First-principles data

Formula	Space group	Case	Functional	Remark	Result
amorphous ternary oxide containing gallium and zinc in a mole ratio of 1 to 2	-	Ga atom (with a share of the trapped electrons; neighbours O at 1.90, 1.91 and 1.93 Å; nearest metal Zn at 2.60 Å; 5.35 Å from the defect) at interstitial H (charge -1; as a hydroxyl; nearest metals Zn at 2.5 Å, Zn at 2.6 Å, Ga at 2.7 Å, Zn at 2.7 Å and Ga at 2.7 Å)	DFT-r2SCAN	such values missed their lab check; a learned potential made the glass; metals trap two of the electrons, and in HSE06 such forms are almost never as stable as charge +1; includes a lasting rearrangement of the glass; the sign means little, as η is near 1	⁷¹Ga QCC (C_Q) -20.7 MHz; η (EFG) 0.99
unpassivated (10-10) face of wurtzite ZnO	-	ordered monolayer of the thiol C12H10S (R-SH → RS* + H*, R = biphenyl-4-yl, H* on a surface anion), molecules packed at 2.98 per nm², 1 to a cell	BEEF-vdW on rev-vdW-DF2 geometries	this kind of calculation missed its lab check; such changes were mostly too negative	coating-induced vacuum level shift without band bending -0.61 eV
amorphous ternary oxide containing indium and zinc in a mole ratio of 2 to 1	-	Zn atom (bonded to 5 O; to 4 O without the defect; 3.82 Å from the defect) at interstitial H (charge +1; as a hydroxyl; nearest metals In at 2.6 Å, In at 2.6 Å, In at 2.7 Å, Zn at 2.8 Å and Zn at 2.9 Å)	LAK on r2SCAN geometries	such values missed their lab check; a learned potential made the glass	C_Q(⁶⁷Zn) -19.8 MHz
bare monoclinic-phase ZrO2 (-111) substrate	-	surface O atom (bonded to 2 Zr, and to Mo of the adsorbate; 0.1 Å above the adsorbate-free surface's top heavy atom) beside intact adsorbed MoOCl4, at a coverage of 0.75/nm²	r2SCAN+rVV10	partly dissociated, with a bond stretched by over 18%	shortest O–Zr bond 2.21 Å; d_max(O–Zr) 2.35 Å; d(O–Mo_ads) 1.83 Å
MgCp2 on bare Pd(111)	-	coverage 0.95 per nm², reacted: split into MgC5H5 (on Pd) and C5H5 (on Pd), 5 Mg-C bonds opened	r2SCAN+rVV10	-	length of the shortest adsorbate-to-surface Mg-Pd bond 2.61 Å; length of the shortest adsorbate-to-surface C-Pd bond 2.09 Å
Ni(tmeda)Cl2(ads) + AlH2(ads) → Ni(tmeda)Cl(ads) + AlH2Cl(ads) on Ni2Al3(10-11) with Al termination	-	tmeda: tetramethylethylenediamine	harmonic transition-state theory on r2SCAN+rVV10//rev-vdW-DF2	the same calculation in rev-vdW-DF2 missed its lab check on barriers; a lower path, on which other bonds change too, may exist	log10 of the forward rate constant in s⁻¹ at 200 °C, per site at unit coverages 5.5; log10 of the forward rate constant in s⁻¹ at 300 °C, per site at unit coverages 6.8; log10 of the forward rate constant in s⁻¹ at 400 °C, per site at unit coverages 7.8; log10 of the reverse rate coefficient in s⁻¹ per surface site at 300 °C, for unit coverages of the reacting species 2.8
hexagonal La2O3	-	nearest-neighbor V_O–Y_La pair, charge +1, spin 1/2, on the O site with 6 La at a mean 2.73 Å, about Cs symmetry, nucleus: La with 7 O at 2.35 to 2.74 Å, 7.33 Å from the atom with the most spin	DFT-HSE06	the isotropic part lacks core polarization	isotropic HFCC for lanthanum-139 11.4 MHz; anisotropic ¹³⁹La hyperfine coupling constant b (A∥ = a + 2b) 0.20 MHz
gaseous Te(SiMe3)Cl	-	name: chloro(trimethylsilyl)tellurium	binary-encounter-Bethe (BEB) theory on G0W0 levels//ωB97X-D3(BJ)	not checked against measurements	total electron ionization cross section at 70 eV 22.3 Å²; total electron ionization cross section at 100 eV 20.9 Å²; total electron ionization cross section at 200 eV 15.7 Å²; total electron ionization cross section at 500 eV 8.83 Å²; total electron ionization cross section at 1000 eV 5.26 Å²
AlN	-	nearest-neighbor B_Al–B_Al pair, charge +1, spin 1/2, about C1 symmetry, nucleus: Al with 4 N at 1.88 to 1.93 Å, 4.29 Å from the atom with the most spin	DFT-HSE06	the isotropic part lacks core polarization	principal ²⁷Al hyperfine coupling of smallest magnitude 13.0 MHz; principal ²⁷Al hyperfine coupling of second-largest magnitude 13.0 MHz; largest-magnitude principal value of the ²⁷Al hyperfine tensor 21.2 MHz
amorphous In-Ga-Zn-O (In:Ga:Zn = 1:3:6)	-	O atom (bonded to 4 Zn; 2.96 Å from the defect) at an O vacancy holding one H (charge -1; as H on metal; the missing O was bonded to 2 Ga and 2 Zn; nearest metals Zn at 1.8 Å, Zn at 2.2 Å, Ga at 2.7 Å, Ga at 3.1 Å and Ga at 3.4 Å)	DFT-r2SCAN	not checked against measurements; a learned potential made the glass; it may ionize in a larger cell; metals trap two of the electrons, and in HSE06 such forms are almost never as stable as charge +1; without the cell's charged background, about 0.2 eV higher per unit of positive charge; with the core hole its sign may differ	initial-state O 1s core-level shift (CLS) from the mean O binding energy in the defect-free film -0.09 eV; defect-induced initial-state shift in the O 1s binding energy of the same atom -0.15 eV
MoO2Cl2 on the clean TiO2-terminated tetragonal SrTiO3(001) surface	-	coverage 0.83 per nm², reacted: split into MoO2 (on O and Ti) and 2 × Cl (on Ti), 2 Mo-Cl bonds opened	RPBE-D3//r2SCAN+rVV10	not checked against measurements; the real surface's reconstruction is left out; other products may be lower	E_ads for reactive adsorption from the gas phase (negative if exothermic) -3.17 eV
cubic Ag	Fm-3m, No. 225	Cu solute substituting for Ag at the edge dislocation with Burgers vector 1/2⟨110⟩, Burgers vector b = 1/2⟨110⟩, ξ = ⟨112⟩, glide on (111), linear defect density of 1 per 9.9 Å	r2SCAN on PBEsol geometries	this method missed its lab check	binding energy to the dislocation (positive = attractive) 0.15 eV
fluorinated monoclinic HfO2(-111), with 18.3 F per nm²	-	O atom (bonded to H and C; donating an H bond to F) of intact adsorbed CF3COOH, coverage 0.76 per nm²	PBEsol ΔSCF on r2SCAN+rVV10 geometries	its lab check passed, but had no case like this; the surface is metastable, as it has a lower form; a bond of the surface opens	O 1s core-level binding energy (CLBE, from the surface's pre-adsorption vacuum level, aligned to one measured peak) 540.90 eV; O 1s chemical shift referenced to the substrate's own O 1s line 3.07 eV
Al(111) (clean surface)	-	ordered monolayer of the carboxylic acid C12H24O3 (R-COOH → RCOO* + ½ H2, R = 11-hydroxyundecyl), molecules packed at 4.84 per nm², 1 to a cell	optB88-vdW on rev-vdW-DF2 geometries	this kind of calculation missed its lab check; such changes were mostly too negative; noisy by about 0.05 eV; a thicker slab binds a little more weakly; its size may be too small, as electrons may leak into the layer	change in work function after coating (Δφ) -2.40 eV
amorphous In-Ga-Zn oxide (In:Ga:Zn = 2:1:2)	-	In atom (bonded to 5 O; 2.98 Å from the defect) at interstitial H (charge -1; as a hydroxyl; nearest metals In at 2.6 Å, In at 2.7 Å, Ga at 2.7 Å, In at 2.8 Å and In at 3.0 Å)	HSE06 on r2SCAN geometries	such values missed their lab check, which had only other elements; a learned potential made the glass; it may ionize in a larger cell; metals trap two of the electrons, and in HSE06 such forms are almost never as stable as charge +1; includes a lasting rearrangement of the glass	¹¹⁵In quadrupolar coupling constant C_Q -173 MHz
P on Si's site near the interface of HfO2/SiO2 on Si(001)	-	interface 1 (SiO2 on the upper Si(001) face), 2.1 Å into the Si	DFT-HSE06	one site in one model; shallow levels aren't counted; includes a wider rearrangement of the stack	thermodynamically stable charge state with the Fermi level at the Si valence band maximum 1 e; q at EF = E_CBM of Si 0.00 e
gaseous V(NtBu)Cl3	-	name: (tert-butylimido)trichlorovanadium	ωB97M-V//ωB97X-D3(BJ)	not checked against measurements; the double hybrid and the other functionals disagree	first vertical ionization energy 10.22 eV; electron affinity (adiabatic) 3.06 eV; anion vertical detachment energy 3.57 eV
Zn adatom on Rh(100)	-	-	transition-state theory on PBEsol with r2SCAN+rVV10's prefactor	the same calculation in r2SCAN+rVV10 missed its lab check on barriers	per-path rate constant for hopping in the lowest-barrier direction at 25 °C 43 s⁻¹; per-path rate constant for hopping in the lowest-barrier direction at 100 °C 6800 s⁻¹; per-path rate constant for hopping in the lowest-barrier direction at 250 °C 2.2e+06 s⁻¹; per-path rate constant for hopping in the lowest-barrier direction at 400 °C 5.5e+07 s⁻¹
wet-etch scission of the Si-O bond in the silicon oxynitride cluster Si(NH2)2(OH)-OSiH3 by HF plus HCl	-	microsolvated by 3 additional H2O, c(preassociated etchant) = 1 mol/L, associative path	PBE0-D3(BJ)/SMD//B3LYP-D4	this method missed its lab check; the change with temperature is unreliable; probably overstates the barrier, as another protonated group would leave first; another path, with a much lower barrier, may be taken instead	log10 of the pseudo-first-order Eyring rate constant per bond in s⁻¹ at 80 °C and 1 mol/L preassociated etchant 7.6
adsorbed atomic Cl on Si-terminated, (112)-oriented tetragonal WSi2 predosed with F to a coverage of 16.9 × 10¹⁴ atoms/cm²	-	lateral cell area: 1.24 nm²	rev-vdW-DF2	the surface itself rearranges; the layer rearranges into a higher form than its reference, and a lower one may exist; the layer has a lower arrangement that the search missed; may include a further rebuilding of the surface	d(Cl_ads–Si_surf), shortest 2.04 Å
amorphous SiO2 with 4.1 OH/nm²	-	band of the antisymmetric C-H stretch of CH3 bonded to C (mixed with the antisymmetric C-H stretch of CH3 bonded to N; 3 modes per cell) at the reacting site before the step (O)2Hf(NEtMe)2* + H2O → (O)2Hf(NEtMe)(OH)* + HNEtMe (earlier: Hf(NEtMe)4 binds at O-H and loses NEtMe as HNEtMe, then the grafted group loses NEtMe as HNEtMe to another O-H), A_cell = 1.5 nm²	rev-vdW-DF2	not checked against measurements; one small patch, and a learned potential made the glass	infrared intensity I⊥ (per cell, field perpendicular to the surface plane) 6.7 km/mol
clean NiAl(110) slab	-	Cl atom (bonded to W, and to Al of the surface; Cl-W 2.43 Å, Cl-surface Al 2.34 Å; one of 2 alike) of intact adsorbed WOCl4, at a coverage of 1.08/nm²	PBEsol ΔSCF on r2SCAN+rVV10 geometries	its lab check passed, but had no case like this; partly dissociated, with a bond stretched by over 18%	binding energy of the Cl 2p3/2 photoemission line (zero at the Fermi level, calibrated using one measured line) 199.01 eV
H-terminated Si(100)-(2×1) (one H per dimer atom) after addition of 5.1 HF per nm²	-	recoil ejection of SiF3 from the surface, T = 0 K, supercell area 1.18 nm², one trajectory following a 5.412 eV outward normal recoil of the whole SiF3 species, with its Si atom 1.48 Å deeper than the topmost atom and 1 Si–Si bond to the surface	r2SCAN molecular dynamics	-	PE gain (t = 14.8 fs) 0.48 eV; PE gain (t = 31.3 fs) 1.26 eV; PE gain (t = 49.3 fs) 2.03 eV; PE gain (t = 71.8 fs) 2.83 eV; PE gain (t = 100.3 fs) 3.77 eV; PE gain (t = 164.8 fs) 4.18 eV
amorphous In-Ga-Zn oxide (In:Ga:Zn = 3:2:1)	-	Zn atom (with a share of the trapped electrons; neighbours O at 1.91, 2.01 and 2.17 Å; nearest metal Ga at 2.39 Å; 1.48 Å from the defect) at an O vacancy with one H 3.5 Å away (charge -1; as H on metal; the missing O was bonded to 1 Ga and 3 Zn; the metals nearest to the vacant site are Zn at 1.5 Å, Ga at 1.7 Å, Zn at 2.0 Å, In at 3.3 Å and Ga at 3.5 Å)	LAK ΔSCF on r2SCAN geometries	not checked against measurements; a learned potential made the glass; metals trap two of the electrons, and in HSE06 such forms are almost never as stable as charge +1; without the cell's charged background, about 0.2 eV higher per unit of positive charge	ΔBE(Zn 2p) relative to the Zn mean in the defect-free film 0.06 eV
amorphous In-Ga-Zn-O (In:Ga:Zn = 2:1:3)	-	O atom (of a hydroxyl; neighbours Ga at 2.04 Å (which has 5 O), Zn at 2.17 Å (6 O), In at 2.36 Å (5 O); H at 0.972 Å; 0.97 Å from the defect) at interstitial H (charge +1; as a hydroxyl; nearest metals Ga at 2.5 Å, In at 2.5 Å, Ga at 2.8 Å, Zn at 2.9 Å and In at 2.9 Å), 1 eV line broadening, absolute energy scale set by the measured peak of ZnO	r2SCAN with a full core hole	such values missed their lab check; a learned potential made the glass	oxygen K-edge photoabsorption onset (defined by σ reaching 0.25 Mb) 533.45 eV; absorption-weighted mean photon energy ⟨E⟩ at the O K edge from 528 to 548 eV 539.25 eV; photon energy of the 1st of 3 absorption maxima at the oxygen K edge 534.9 eV; O K-edge absorption peak energy (2nd of 3 peaks) 537.0 eV; O K-edge XAS peak energy E_peak (3rd of 3) 540.6 eV
the aqueous conversion of [Fe(C2H3O2)(OH)(H2O)4] (octahedral, quintet, ligand bound by 1 carboxyl O) to [Fe(C2H3O2)(OH)(H2O)3] (trigonal bipyramidal, quintet, ligand bound by 1 carboxyl O)	-	balanced by liquid water; ligand, in any protonation state: acetate	PBE0-D3(BJ)/SMD//B3LYP-D4 with no outer waters	not checked against measurements	ΔG° at 25 °C -8.0 kJ/mol
Ta2N	P-31m	S trapped at a vacancy of Ta, S next to 5 Ta and 1 N, host N displaced off the lattice sites	r2SCAN+rVV10 on rescaled r2SCAN geometries	not checked against measurements; the lowest interstitial has a host atom off its site, which may take a high barrier to reach; in the undisturbed crystal it would dissolve less, bind to vacancies more strongly and perhaps move faster	binding energy Eb between the vacancy and the S interstitial (zero-point vibrations omitted, positive if binding is favourable) 2.99 eV; S–vacancy binding energy (relative to interstitial S, positive for attraction, with r2SCAN ZPE correction) 3.01 eV
[AsO2(C2O4)]³⁻ trianion in the aqueous phase	-	trigonal pyramidal, singlet, ligand bound by 1 carboxyl O; ligand, in any protonation state: oxalate	ωB97M-V/SMD//B3LYP-D4 with 12 explicit outer waters	-	net IAO charge on the outer-sphere waters -0.94 e
Si30C10O55H30 model of organosilicate glass (SiCOH) with a methyl-to-silicon ratio of 1:3	-	reaction Si-O + H2S → Si-SH + H-O of one molecule with one Si-O bond, single typical site, bond length 1.62 Å, target Si coordination: 4 O, leaving O coordination: 2 Si, bond angle at O: 136°, molecule alongside but not yet reacted	r2SCAN+rVV10	the glass is a bond-switching model	Bader charge on the attacked Si atom 3.27 e; Bader charge on the leaving O atom -1.63 e; net atomic charge of the molecule's S from Bader analysis 0.06 e; AIM charge on the hydrogen atom being transferred -0.01 e
single oxygen vacancy with an added NH unit near the amorphous Al2O3/amorphous InGaZnO4 heterointerface	-	6.4 Å into the a-InGaZnO4 from interface 1	DFT-HSE06	one site in one model; the passivant doesn't stay bonded at the defect; the defect moves or rebonds away from this site; includes a wider rearrangement of the stack; an unsure charge correction; its depth differs with its charge; this method missed its lab check	defect level (+6/+4) above EV of a-InGaZnO4 1.13 eV
W on Hf's site near the interface of monoclinic HfO2(001) on amorphous SiO2	-	1.1 Å into the monoclinic HfO2 from interface 2, at a site bonded to 7 O	DFT-HSE06	one site in one model; this method missed its lab check	optical charge-transition level (+1 → 0) above EV of m-HfO2 4.77 eV; E_rel (q: +1 → 0, after the vertical transition) 1.02 eV; optical charge-transition level (0 → +1) above EV of m-HfO2 2.75 eV; E_rel (q: 0 → +1, after the vertical transition) 1.00 eV; mass-weighted distortion ΔQ (+1/0) 2.2 amu^½ Å
3C-SiC	-	Pt_Si, 3C polytype, charge +1, spin 1/2, about C1 symmetry, nucleus: Si with 4 C at 1.88 to 1.90 Å, 3.15 Å from the atom with the most spin	DD-PBE0 on HSE06 geometries	-	net unpaired spin inside the atomic Voronoi polyhedron 0.015 electrons